DFT results

r2SCAN meta-GGA predicts that Cu substituting for Al at the metastable form of the coincidence interface of RuAl(110) with O-terminated α-quartz SiO2(0001) (most stable site, one solute atom per 1.26 nm², matched at 10:6 surface cells, rotated by 0°, SiO2 strained by 1.1% and -1%) (remark: an idealized interface, with no sites tried inside the SiO2; the partner has distorted; the clean interface may be only metastable; may not be fully relaxed; the host has moments that may be an artifact; the interface was relaxed in a higher electronic state) has a shortest Cu-O distance from the solute of 2.01 Å, a shortest Cu-Al distance from the solute of 2.48 Å, a shortest Cu-Ru distance from the solute of 2.50 Å, a Hirshfeld magnetic moment of the Cu solute of 0.00 μB and a Voronoi volume of the Cu solute of 16.7 Å³.